First-principles data

single Au atom on freestanding 1H-MoS2 monolayer with an S divacancy formed by removing the top and bottom S atoms of one column was studied in r2SCAN+rVV10 (remark: this method missed its lab check), where its maximum binding energy over all sites, relative to the free atom (positive = bound) equals 3.13 eV, its saddle-point energy for permeation relative to the free atom equals 0.22 eV, its energy of the Au atom at its global minimum site, bulk Au as reference equals 0.69 eV, its energy of the penetration transition state referenced to bulk Au equals 4.04 eV, its energy at the most stable site relative to an adatom on the pristine sheet equals -2.09 eV and its E_TS for penetration vs. adatom on the pristine sheet equals 1.26 eV. one Hf atom on free-standing monolayer 1T-SnS2 with two S vacancies, one in each face and as close as they can be was studied in RPBE on r2SCAN+rVV10 geometries (remark: the same calculation in r2SCAN+rVV10 missed its lab check; a lower state that displaces an atom of the sheet isn't counted), where its maximum binding energy over all sites, relative to the free atom (positive = bound) equals 6.73 eV and its energy at the most stable site relative to an adatom on the pristine sheet equals -0.74 eV. Within r2SCAN+rVV10, lone Mn atom on a substrate-free pristine hexagonal bilayer SiO2 membrane (remark: this method missed its lab check) is found to have a maximum binding energy over all sites, relative to the free atom (positive = bound) of 0.13 eV, a saddle-point energy for permeation relative to the free atom of 0.79 eV, an energy of the Mn atom at its global minimum site, bulk Mn as reference of 3.32 eV and an energy of the penetration transition state referenced to bulk Mn of 4.24 eV. Within RPBE on r2SCAN+rVV10 geometries, one Ru atom on free-standing pristine monolayer GaSe (remark: the same calculation in r2SCAN+rVV10 missed its lab check) is found to have a maximum binding energy over all sites, relative to the free atom (positive = bound) of 4.36 eV and a saddle-point energy for permeation relative to the free atom of -0.93 eV. one Cu atom on free-standing monolayer 1H-MoS2 with one S vacancy in the top face, under 4% biaxial tensile strain was studied in rev-vdW-DF2 on r2SCAN+rVV10 geometries (remark: the same calculation in r2SCAN+rVV10 missed its lab check), where its maximum binding energy over all sites, relative to the free atom (positive = bound) equals 3.21 eV and its energy at the most stable site relative to an adatom on the pristine sheet equals -1.50 eV. isolated Ga atom on substrate-free 1T-PtS2 single layer with a cross-layer S vacancy pair on nearest-neighbour top and bottom sites was studied in rev-vdW-DF2 on r2SCAN+rVV10 geometries (remark: the same calculation in r2SCAN+rVV10 missed its lab check; the empty opening is metastable), where its maximum binding energy over all sites, relative to the free atom (positive = bound) equals 3.07 eV, its saddle-point energy for permeation relative to the free atom equals -1.82 eV, its energy at the most stable site relative to an adatom on the pristine sheet equals -1.29 eV and its E_TS for penetration vs. adatom on the pristine sheet equals -0.04 eV. Ru adatom on free-standing 1H-MoS2 monolayer with a θ = 21.8° 5-7 tilt GB featuring Mo-Mo bonds was studied in r2SCAN+rVV10 (remark: this method missed its lab check), where its maximum binding energy over all sites, relative to the free atom (positive = bound) equals 5.70 eV, its saddle-point energy for permeation relative to the free atom equals -4.52 eV, its energy of the Ru atom at its global minimum site, bulk Ru as reference equals 0.98 eV, its energy of the penetration transition state referenced to bulk Ru equals 2.15 eV, its energy at the most stable site relative to an adatom on the pristine sheet equals -2.85 eV and its E_TS for penetration vs. adatom on the pristine sheet equals -1.67 eV. Within rev-vdW-DF2 on r2SCAN+rVV10 geometries, Ir adatom on free-standing 1H-phase MoS2 monolayer with three missing S columns about a single ring (remark: the same calculation in r2SCAN+rVV10 missed its lab check) is found to have a maximum binding energy over all sites, relative to the free atom (positive = bound) of 7.34 eV and an energy at the most stable site relative to an adatom on the pristine sheet of -3.88 eV. one Mg atom on free-standing monolayer 1H-MoSe2 with a vacancy of one Mo and all its six Se neighbours was studied in HSE06+rVV10 on r2SCAN+rVV10 geometries (remark: the same calculation in r2SCAN+rVV10 missed its lab check; the empty opening is metastable), where its maximum binding energy over all sites, relative to the free atom (positive = bound) equals 3.91 eV and its energy at the most stable site relative to an adatom on the pristine sheet equals -3.52 eV. Co single atom + V_Se(top) in free-standing 1T-HfSe2 monolayer was studied in rev-vdW-DF2 on r2SCAN+rVV10 geometries (remark: the same calculation in r2SCAN+rVV10 missed its lab check), where its maximum binding energy over all sites, relative to the free atom (positive = bound) equals 4.65 eV, its saddle-point energy for permeation relative to the free atom equals -3.11 eV, its energy at the most stable site relative to an adatom on the pristine sheet equals -1.02 eV and its E_TS for penetration vs. adatom on the pristine sheet equals 0.52 eV. Within r2SCAN+rVV10, one W atom on free-standing monolayer 1T-SnS2 with two S vacancies, one in each face and as close as they can be (remark: this method missed its lab check; a lower state that displaces an atom of the sheet isn't counted) is found to have a maximum binding energy over all sites, relative to the free atom (positive = bound) of 6.61 eV, an energy of the W atom at its global minimum site, bulk W as reference of 1.75 eV and an energy at the most stable site relative to an adatom on the pristine sheet of -1.54 eV. Within RPBE on r2SCAN+rVV10 geometries, single Ni atom on free-standing monolayer 1H-MoS2 with a V_MoS6 vacancy complex (one Mo and its six S neighbours missing) (remark: the same calculation in r2SCAN+rVV10 missed its lab check; the empty opening is metastable) is found to have a maximum binding energy over all sites, relative to the free atom (positive = bound) of 4.95 eV and an energy at the most stable site relative to an adatom on the pristine sheet of -2.30 eV.